Calculated properties

aqueous cleavage of the Si-O bond of Si(CH3)3-OSiH3 (a cluster model of a low-k organosilicate) by HO2⁻ (keeping its O-O bond), associative attack at 1 molar etchant, with 3 more water molecules included explicitly
functional: r2SCAN-D4/SMD//B3LYP-D4
remark: this method missed its lab check; the change with temperature is unreliable
base-10 logarithm of the per-bond Eyring rate in s⁻¹ at 80 °C and an etchant concentration of 1 mol L⁻¹: 2.1

aqueous cleavage of the Hf-O bond of Hf(OH)3-OTi(OH)3 (a cluster model of doped or mixed HfO2) by HF2⁻, 3 added explicit waters, c(etchant) = 1 mol/L, via initial addition of the new group to the metal
functional: PBE0-D3(BJ)/SMD//B3LYP-D4
remark: this method missed its lab check; the change with temperature is unreliable; another path, with a much lower barrier, may be taken instead; the metal has fewer neighbors than in many solids, so may react far more easily than its film; the metal may hold too few waters; ωB97M-V's barriers on metals are below measured ones; forms with a further bridge, which can be much lower, were left out
base-10 logarithm of the per-bond Eyring rate in s⁻¹ at 80 °C and an etchant concentration of 1 mol L⁻¹: 3.4

aqueous cleavage of the Zn-O bond of Zn(OH)(H2O)2-OGa(OH)2(H2O) (a cluster model of an oxide of In, Ga, Zn or Sn, such as IGZO or ITO) by HF with H3O⁺, reactants plus 3 explicit H2O, preformed etchant complex conc. 1 M, incoming group attaches to the metal first
functional: LC-ωPBE-D3(BJ)/SMD//B3LYP-D4
remark: this method missed its lab check; the change with temperature is unreliable; the metal has fewer neighbors than in many solids, so may react far more easily than its film; the metal may hold too few waters; ωB97M-V's barriers on metals are below measured ones; forms with a further bridge, which can be much lower, were left out
log10 of the per-bond transition state theory rate in s⁻¹ at 80 °C with 1 M preformed etchant complex: 8.8

HF-mediated Al–N bond scission in the AlN model cluster Al(OH)2(H2O)-NHAl(OH)2(H2O) in water, 3 added explicit waters, c(etchant) = 1 mol/L, via initial addition of the new group to the metal
functional: LC-ωPBE-D3(BJ)/SMD//B3LYP-D4
remark: this method missed its lab check; the change with temperature is unreliable; the metal has fewer neighbors than in many solids, so may react far more easily than its film; the metal may hold too few waters; ωB97M-V's barriers on metals are below measured ones; forms with a further bridge, which can be much lower, were left out
base-10 logarithm of the per-bond Eyring rate in s⁻¹ at 80 °C and an etchant concentration of 1 mol L⁻¹: 5.1

aqueous cleavage of the In-O bond of In(OH)2(H2O)-OSn(OH)3 (a cluster model of an oxide of In, Ga, Zn or Sn, such as IGZO or ITO) by F⁻, 3 added explicit waters, c(etchant) = 1 mol/L, via initial addition of the new group to the metal
functional: PBE0-D3(BJ)/SMD//B3LYP-D4
remark: this method missed its lab check; the change with temperature is unreliable; the metal has fewer neighbors than in many solids, so may react far more easily than its film; the metal may hold too few waters; ωB97M-V's barriers on metals are below measured ones; forms with a further bridge, which can be much lower, were left out
base-10 logarithm of the per-bond Eyring rate in s⁻¹ at 80 °C and an etchant concentration of 1 mol L⁻¹: 7.7

the aqueous oxidation of the Si-Si bond of SiH(SiH3)2-SiH3 (a cluster model of silicon) by H2O2 with NH3, 3 further explicit waters, etchant at 1 mol/L, its parts already together, multistep oxidation
functional: PBE0-D3(BJ)/SMD//B3LYP-D4
remark: this method missed its lab check; the change with temperature is unreliable
log10 of the per-bond transition state theory rate in s⁻¹ at 80 °C with 1 M preformed etchant complex: -0.1

Si–Si oxidation in Si(SiH3)2(OH)–SiH3 (Si cluster model) by CH3COOOH(aq), stepwise oxidative pathway, 1 M etchant, 3 added explicit waters
functional: LC-ωPBE-D3(BJ)/SMD//B3LYP-D4
remark: this method missed its lab check; the change with temperature is unreliable
base-10 logarithm of the per-bond Eyring rate in s⁻¹ at 80 °C and an etchant concentration of 1 mol L⁻¹: -4.3

aqueous cleavage of the Ge-Si bond of Ge(OSiH3)(SiH3)2-SiH3 (a cluster model of SiGe under its native oxide) by HF, 1 M etchant, +3 explicit H2O, direct reaction, no adduct formed
functional: PBE0-D3(BJ)/SMD//B3LYP-D4
remark: this method missed its lab check; the change with temperature is unreliable; ωB97M-V's barriers for Ge and SiGe are far above those from measured etch rates
base-10 logarithm of the per-bond Eyring rate in s⁻¹ at 80 °C and an etchant concentration of 1 mol L⁻¹: -11.4

aqueous cleavage of the Al-O bond of [Al(OH)3-OSi(OH)3]⁻ (a cluster model of a silicate of Al) by HF with H3O⁺, reactants plus 3 explicit H2O, preformed etchant complex conc. 1 M, incoming group attaches to the metal first
functional: ωB97M-V/C-PCM//B3LYP-D4
remark: this method missed its lab check; the change with temperature is unreliable; the metal has fewer neighbors than in many solids, so may react far more easily than its film; the metal may hold too few waters; ωB97M-V's barriers on metals are below measured ones; forms with a further bridge, which can be much lower, were left out
log10 of the per-bond transition state theory rate in s⁻¹ at 80 °C with 1 M preformed etchant complex: 6.6

wet chemical oxidation of the Ge-Si bond in SiGe (cluster model GeH2(SiH3)-SiH3) by HO2⁻ in water, 1 further explicit water, etchant at 1 mol/L, multistep oxidation
functional: LC-ωPBE-D3(BJ)/SMD//B3LYP-D4
remark: this method missed its lab check; the change with temperature is unreliable; with so few waters the separated reactants lie too high, so the etchant seems too reactive; ωB97M-V's barriers for Ge and SiGe are far above those from measured etch rates
base-10 logarithm of the per-bond Eyring rate in s⁻¹ at 80 °C and an etchant concentration of 1 mol L⁻¹: 2.9

H3PO4-aided reaction of Si(NH2)2(OH)-NHSiH3 (SiN cluster model) with liquid water to break the Si-N bond, associative attack at 1 molar etchant, with 3 more water molecules included explicitly
functional: ωB97M-V/C-PCM//B3LYP-D4
remark: this method missed its lab check; the change with temperature is unreliable; probably overstates the barrier, as another protonated group would leave first; ωB97M-V's Si-N barriers are far below those from measured etch rates
base-10 logarithm of the per-bond Eyring rate in s⁻¹ at 80 °C and an etchant concentration of 1 mol L⁻¹: 3.4
base-10 logarithm of the per-bond Eyring rate in s⁻¹ at 160 °C and an etchant concentration of 1 mol L⁻¹: 4.9

aqueous cleavage of the Si-O bond of Si(OSi(OH)3)2F-OSi(OH)3 (a cluster model of SiO2) by HF2⁻, associative attack at 1 molar etchant, with 3 more water molecules included explicitly
functional: PBE0-D3(BJ)/SMD//B3LYP-D4
remark: this method missed its lab check; the change with temperature is unreliable
base-10 logarithm of the per-bond Eyring rate in s⁻¹ at 80 °C and an etchant concentration of 1 mol L⁻¹: 4.2

Si–Si bond cleavage in the silicon cluster model SiH2(SiH3)-SiH3 by HF with HCl in aqueous solution, 3 extra explicit H2O, [preassociated etchant] = 1 M, direct route, no adduct
functional: PBE0-D3(BJ)/SMD//B3LYP-D4
remark: this method missed its lab check; the change with temperature is unreliable
log10 of the per-bond transition state theory rate in s⁻¹ at 80 °C with 1 M preformed etchant complex: -8.5

the aqueous cleavage of the Si-O bond of Si(OH)3-OH by H2F3⁻, 3 further explicit waters, etchant at 1 mol/L, associative path
functional: PBE0-D3(BJ)/SMD//B3LYP-D4
remark: this method missed its lab check; the change with temperature is unreliable
base-10 logarithm of the per-bond Eyring rate in s⁻¹ at 80 °C and an etchant concentration of 1 mol L⁻¹: 3.5

H3PO4-mediated In–N bond scission in the InN model cluster InCl2(H2O)-NH2 in water, 3 added explicit waters, c(etchant) = 1 mol/L, via initial addition of the new group to the metal
functional: ωB97M-V/C-PCM//B3LYP-D4
remark: this method missed its lab check; the change with temperature is unreliable; the metal has fewer neighbors than in many solids, so may react far more easily than its film; the metal may hold too few waters; ωB97M-V's barriers on metals are below measured ones
base-10 logarithm of the per-bond Eyring rate in s⁻¹ at 80 °C and an etchant concentration of 1 mol L⁻¹: 2.5
base-10 logarithm of the per-bond Eyring rate in s⁻¹ at 160 °C and an etchant concentration of 1 mol L⁻¹: 4.4

Si–O bond cleavage in Si(OH)3-OSi(OH)3 (a cluster model of SiO2) by F⁻ in aqueous solution, associative attack at 1 molar etchant, with 6 more water molecules included explicitly
functional: PBE0-D3(BJ)/SMD//B3LYP-D4
remark: this method missed its lab check; the change with temperature is unreliable
base-10 logarithm of the per-bond Eyring rate in s⁻¹ at 80 °C and an etchant concentration of 1 mol L⁻¹: 3.3

Si–Ge bond cleavage in SiH2(OH)-Ge(SiH3)3 (a cluster model of SiGe) by F⁻ in aqueous solution, associative attack at 1 molar etchant, with 3 more water molecules included explicitly
functional: PBE0-D3(BJ)/SMD//B3LYP-D4
remark: this method missed its lab check; the change with temperature is unreliable; ωB97M-V's barriers for Ge and SiGe are far above those from measured etch rates
base-10 logarithm of the per-bond Eyring rate in s⁻¹ at 80 °C and an etchant concentration of 1 mol L⁻¹: 4.1

aqueous cleavage of the Si-Si bond of SiH2(OH)-SiH2PH2 (a cluster model of phosphorus-doped silicon) by HF, associative attack at 1 molar etchant, with 3 more water molecules included explicitly
functional: PBE0-D3(BJ)/SMD//B3LYP-D4
remark: this method missed its lab check; the change with temperature is unreliable
base-10 logarithm of the per-bond Eyring rate in s⁻¹ at 80 °C and an etchant concentration of 1 mol L⁻¹: -1.1

the aqueous cleavage of the Ge-Ge bond of Ge(GeH3)3-GeH3 (a cluster model of germanium) by F⁻, 3 further explicit waters, etchant at 1 mol/L, direct path with no adduct
functional: LC-ωPBE-D3(BJ)/SMD//B3LYP-D4
remark: this method missed its lab check; the change with temperature is unreliable; ωB97M-V's barriers for Ge and SiGe are far above those from measured etch rates
base-10 logarithm of the per-bond Eyring rate in s⁻¹ at 80 °C and an etchant concentration of 1 mol L⁻¹: -16.1

aqueous-phase scission of the silicon–tin bond in SiF3-SnH3 (a molecular model for SiGeSn) by the OH⁻ ion, associative attack at 1 molar etchant, with 3 more water molecules included explicitly
functional: r2SCAN-D4/SMD//B3LYP-D4
remark: this method missed its lab check; the change with temperature is unreliable; rough, as its top isn't a saddle
base-10 logarithm of the per-bond Eyring rate in s⁻¹ at 80 °C and an etchant concentration of 1 mol L⁻¹: 6.6

acid-promoted hydrolysis of the Zr–N linkage in ZrF3-NHZr(OH)3, a molecular model of surface-oxidised zirconium nitride, by H3O⁺ in the aqueous phase, microsolvated by 3 additional H2O, c(etchant) = 1 mol/L, bond hydrolysis
functional: ωB97M-V/C-PCM//B3LYP-D4
remark: this method missed its lab check; the change with temperature is unreliable; the metal has fewer neighbors than in many solids, so may react far more easily than its film; the metal may hold too few waters; ωB97M-V's barriers on metals are below measured ones; forms with a further bridge, which can be much lower, were left out
base-10 logarithm of the per-bond Eyring rate in s⁻¹ at 80 °C and an etchant concentration of 1 mol L⁻¹: 4.6
base-10 logarithm of the per-bond Eyring rate in s⁻¹ at 160 °C and an etchant concentration of 1 mol L⁻¹: 6.1

cleavage of the Si–C bond in Si(OH)3-CH2SiH3 (model cluster for SiC or SiCO) by aqueous HF2⁻, associative attack at 1 molar etchant, with 4 more water molecules included explicitly
functional: ωB97M-V/C-PCM//B3LYP-D4
remark: this method missed its lab check; the change with temperature is unreliable
base-10 logarithm of the per-bond Eyring rate in s⁻¹ at 80 °C and an etchant concentration of 1 mol L⁻¹: -9.1

the aqueous cleavage of the B-O bond of B(OH)2-OB(OH)2 (a cluster model of B2O3) by acid hydrolysis with H3O⁺, 3 further explicit waters, etchant at 1 mol/L, associative path
functional: ωB97M-V/C-PCM//B3LYP-D4
remark: this method missed its lab check; the change with temperature is unreliable; probably too high, as the hydronium must stay beside the bond
base-10 logarithm of the per-bond Eyring rate in s⁻¹ at 80 °C and an etchant concentration of 1 mol L⁻¹: -0.1
base-10 logarithm of the per-bond Eyring rate in s⁻¹ at 160 °C and an etchant concentration of 1 mol L⁻¹: 0.4

Ge–Te oxidation by H2O2(aq) in GeTe modeled as the GeH2(OH)-TeGeH3 cluster, stepwise oxidative pathway, 1 M etchant, 3 added explicit waters
functional: PBE0-D3(BJ)/SMD//B3LYP-D4
remark: this method missed its lab check; the change with temperature is unreliable; B3LYP-D4 and ωB97M-V disagree, so the saddle may be misplaced
base-10 logarithm of the per-bond Eyring rate in s⁻¹ at 80 °C and an etchant concentration of 1 mol L⁻¹: -2.4